Within r2SCAN-D4/SMD//B3LYP-D4, the aqueous cleavage of the Si-H bond of SiH(OH)2-H by F⁻ (3 further explicit waters, etchant at 1 mol/L, associative path) (remark: this method missed its lab check) is found to have a Gibbs energy barrier at 25 °C (largest rise from the reactants or any minimum reached first) of 57.1 kJ/mol and a log10 of the Eyring rate per bond in s⁻¹ (25 °C, 1 mol/L of etchant) of 2.8.
Within ωB97M-V/SMD//B3LYP-D4 with 12 explicit outer waters and a learned potential's vibrations, the aqueous conversion of [MoO3(C7H4O3)(H2O)]²⁻ (octahedral, singlet, ligand bound by 1 carboxyl O and 1 phenolic O) to [MoO3(C7H4O3)]²⁻ (trigonal bipyramidal, singlet, ligand bound by 1 carboxyl O and 1 phenolic O) (balanced by liquid water; ligand, in any protonation state: salicylate) (remark: not checked against measurements; unsure by about 10 kJ/mol) is found to have a standard Gibbs energy change at 25 °C of 21.0 kJ/mol.
Boron substituting for phosphorus in zinc-blende aluminum phosphide (space group F-43m) (charge state 0, 2 unpaired spins) was studied in HSE06 (partly with r2SCAN force constants) + T-matrix (remark: not checked against measurements; leaves out scattering by the defect's spin or reorientation; rough, as its electronic state depends on the k-points; rough, as an atom is too loosely held to be harmonic), where its lowest resonant phonon-scattering frequency (sharp or broad, from the scattering phase shifts) equals 1.9 THz.
layered hexagonal AlN (layers constrained to be planar) co-doped with 2.08% Hf on the cation sublattice and 2.08% C on the anion sublattice (fully relaxed, single Al47HfCN47 SQS) was studied in r2SCAN+rVV10, where its effective coordination number of C equals 4.8 and its mean bond length of C equals 1.983 Å.
Within hybrid DFT (HSE06), a silicon vacancy defect next to phosphorus substituting for silicon in α-quartz silica (overall spin moment 1 μB when the defect charge is -2, 0 μB when it is -3, metastable arrangement when it is -3) (remark: one charge is never the lowest (negative U); an unsure charge correction; such energies were too low in their lab check) is found to have a vertical emission energy if radiative (electron capture at charge -2) of 0.35 eV, a vertical photoionization energy (electron release from charge -3) of 3.80 eV, a vertical emission energy if radiative (hole capture at charge -3) of 4.02 eV and a vertical photoionization energy (hole release from charge -2) of 7.48 eV.
Within ωB97X-D3(BJ), the gas-phase conversion of SiF4 to SiCl3SiF3 via silylation by SiHCl3 with release of HF is found to have a reaction entropy at 298 K and 1 bar of -3.4 J/(mol K) and a zero-point contribution to the reaction enthalpy of -4.0 kJ/mol.
Within harmonic transition-state theory on RPBE//rev-vdW-DF2, the reaction Mo(C6H6)(CO)3* → Mo(cyclo[CCHCHCHCHCH])(CO)3* + H* on Mo(110) precovered with 11.4 H per nm² (surface cell area 1.75 nm²) (remark: the barrier may be too high, as the path starts above the reactants' lowest state; may be too fast, as any rise to the separated fragments isn't counted) is found to have a log10 of the forward rate constant in s⁻¹ (200 °C) of -9.5, a log10 of the forward rate constant in s⁻¹ (300 °C) of -5.4, a log10 of the forward rate constant in s⁻¹ (400 °C) of -2.4 and a log10 of the reaction probability per collision from the gas (300 °C, if the layer doesn't block it) of -10.6.
Dissolved Cd in IrSi (space group Pnma) (rich limits set by the pure elements or spontaneous vacancies, ignoring other compounds) was studied in optB86b-vdW on r2SCAN geometries (remark: the same calculation in r2SCAN missed its lab check; this route is in doubt), where its equilibrium activation energy of diffusion by Si vacancies, from its most stable site (Ir-rich) equals 3.12 eV and its equilibrium activation energy of diffusion by Si vacancies, from its most stable site (Si-rich) equals 6.75 eV.
layered hexagonal (held flat) Zn0.67Mg0.33O with S on 2.08% of the anion sites (stress-free, one quasi-random Zn32Mg16O47S cell) was studied in r2SCAN+rVV10 (remark: not checked against measurements), where its energy relative to the wurtzite phase equals 59.0 meV per formula unit.
Within r2SCAN on HSE06 geometries, Hf on Al's site next to Mg on Al's site in θ-Al2O3 (space group C2/m) (charge -1, spin 1/2, on the Al site with 6 O at a mean 1.93 Å and the Al site with 6 O at a mean 1.93 Å, about C1 symmetry, nucleus: Hf with 6 O at 2.05 to 2.26 Å, part of the defect and with the most spin) is found to have a net spin on the atom (in its Voronoi cell) of 0.405 electrons.
Within ωB97M-V//ωB97X-D3(BJ), the gas-phase dissociative electron attachment e⁻ + MnCp(CO)2(PF3) → MnCp(CO)2 + PF3⁻ (remark: not checked against measurements; the double hybrid and the other functionals disagree; a ground state's spin is unsure) is found to have a thermochemical threshold energy at 0 K of 2.19 eV.
An ordered alloy with Si substituting for 1 of 8 Ga atoms in gallium arsenide (space group F-43m) (charge-neutral Ga7SiAs8 cell with F-43m symmetry, sheared on the (111) plane in the [11-2] direction, remaining stresses relaxed to zero) was studied in RPBE, where its true shear stress (at 1.4% shear strain) equals 0.28 GPa, its true shear stress (at 3.5% shear strain) equals 0.70 GPa, its true shear stress (at 7% shear strain) equals 1.36 GPa, its true shear stress (at 10.5% shear strain) equals 1.96 GPa, its true shear stress (at 14% shear strain) equals 2.51 GPa and its true shear stress (at 17.5% shear strain) equals 3.00 GPa.
Oxygen in an interstitial position in cubic niobium carbide (space group Fm-3m) (most stable configuration, O on the site of a displaced C atom, 6 Nb and 1 C neighboring O, host C left off lattice positions) was studied in DFT (r2SCAN), where its shortest O-Nb distance equals 2.23 Å, its shortest O-C distance equals 2.54 Å and its distance of O from the nearest ideal C site (a vacated one) equals 0.29 Å.
An O atom (bonded to 3 Ga; 2.74 Å from the defect) at interstitial H (charge -1; as a hydroxyl; nearest metals Ga at 2.4 Å, Ga at 2.7 Å, Ga at 2.7 Å, Zn at 2.7 Å and Zn at 2.7 Å) in amorphous indium gallium zinc oxide with an atomic ratio of In:Ga:Zn = 1:3:2 was studied in DFT (r2SCAN) (remark: such values missed their lab check; a learned potential made the glass; metals trap two of the electrons, and in HSE06 such forms are almost never as stable as charge +1; includes a lasting rearrangement of the glass), where its quadrupole coupling C_Q of ¹⁷O equals 6.37 MHz and its field-gradient asymmetry η equals 0.37.
Within HSE06 on r2SCAN geometries, a Zn atom (neighbours O at 1.92, 1.98, 2.02 and 2.06 Å; nearest metal Zn at 2.70 Å; 7.05 Å from the defect) at an O vacancy holding one H (charge 0; as H on metal; the missing O was bonded to 2 Ga and 1 Zn; nearest metals Ga at 1.9 Å, Ga at 2.1 Å, Zn at 2.5 Å, Zn at 2.8 Å and Zn at 2.8 Å) in a-Ga-Zn-O (cation ratio Ga:Zn = 1:5) (remark: a learned potential made the glass; it may ionize in a larger cell; this form is never the stable one in HSE06) is found to have a net s spin on the atom (in its PAW sphere) of 0.002 electrons, a net p spin on the atom (in its PAW sphere) of 0.000 electrons and a net d spin on the atom (in its PAW sphere) of 0.000 electrons.
Within LDA on PBEsol geometries, a random distribution of V on the Al sublattice of cubic nickel monoaluminide (space group Pm-3m) (6% Al-site defects, equivalent to 2.8 in every 100 lattice sites, spins initialized ferromagnetically) is found to have a density of states at the Fermi level of 0.44 states/(eV atom).
An O atom (bonded to 1 Ga and 3 Zn; 2.89 Å from the defect) at an O vacancy holding two H (charge +2; as one H on metal and a hydroxyl; the missing O was bonded to 1 Ga and 3 Zn; nearest metals Ga at 1.7 Å, Zn at 2.1 Å, Zn at 2.3 Å, Zn at 2.9 Å and Ga at 3.4 Å) in a-Ga-Zn-O (cation ratio Ga:Zn = 1:2) was studied in DFT (r2SCAN) (remark: not checked against measurements; a learned potential made the glass; without the cell's charged background, about 0.2 eV higher per unit of positive charge; with the core hole its sign may differ), where its initial-state O 1s binding-energy shift (relative to its element's mean in the defect-free film) equals 0.85 eV and its initial-state O 1s binding-energy shift (relative to the same atom without the defect) equals 0.10 eV.
SiH2(NEt2)2 adsorbed on bare Ti(0001) (coverage 0.64 per nm², reacted: split into SiC8H20N2 (on Ti) and 2 × H (on Ti), 1 Si-H and 1 C-H bonds opened) was studied in r2SCAN+rVV10 (remark: the slab's magnetism is unchecked; the slab's magnetism is probably much exaggerated), where its work function change on adsorption equals -0.62 eV and its magnitude of the adsorbate's Hirshfeld spin moment equals 0.59 μB.
Within rev-vdW-DF2, the Fe adatom on single-layer 1T-HfS2 (remark: the same calculation in r2SCAN+rVV10 missed its lab check on barriers) is found to have a hopping diffusion barrier in the easiest direction of 1.247 eV.
Within LC-ωPBE-D3(BJ)/SMD//B3LYP-D4, Al(OH)2(H2O)–PH2 + H2O (aqueous Al–P cleavage, AlP cluster model) (3 further explicit waters, in pure water, an alternative to the lowest path found, hydrolysis) (remark: this method missed its lab check; the metal has fewer neighbors than in many solids, so may react far more easily than its film; the metal may hold too few waters; ωB97M-V's barriers on metals are below measured ones) is found to have a Gibbs energy barrier at 25 °C (largest rise from the reactants or any minimum reached first) of 41.3 kJ/mol.
the tetragonal polymorph of Hf0.5Zr0.5O2 (P42/nmc) with 6.25% of its cation sites taken by Y and 6.25% by P (fully relaxed, single Hf14Zr14Y2P2O64 SQS) was studied in r2SCAN+rVV10 (remark: the tetragonal cell is distorted, and is tetragonal only on average), where its effective coordination number of Y equals 7.3, its mean bond length of Y equals 2.304 Å, its effective coordination number of Hf equals 6.3, its mean bond length of Hf equals 2.119 Å, its effective coordination number of Zr equals 6.4 and its mean bond length of Zr equals 2.137 Å.
Barium substituting for zinc in inverse spinel zinc orthostannate (space group P4122) (Wyckoff position 4c, coordinated by 4 O at an average distance of 1.99 Å) was studied in DD-RSH-CAM, where its highest stable charge equals 2 e and its lowest stable charge equals 0.00 e.
Within r2SCAN on HSE06 geometries, boron substituting for carbon next to boron substituting for carbon in 3C-silicon carbide (3C polytype, charge +1, spin 1/2, about Cs symmetry, nucleus: Si with 3 C at 1.88 to 1.89 Å and 1 B at 1.94 Å, 1.94 Å from the atom with the most spin, mean of 2 alike) (remark: probably depends on the cell's size; the isotropic part lacks core polarization) is found to have an isotropic ²⁹Si hyperfine coupling a of 9.17 MHz and an axial ²⁹Si hyperfine coupling b (A∥ = a + 2b) of -0.38 MHz.
Within RPBE on rescaled r2SCAN geometries, cubic triniobium aluminide (space group Pm-3n) (remark: not checked against measurements) is found to have a bulk ballistic conductance per area at 300 K (along [010]) of 0.961 ×10¹⁵ S/m².